DFT results

- PtIn6 (P4/mmm): DFT (LDA) density of states within about 0.4 eV of the Fermi level 0.452 states/eV per atom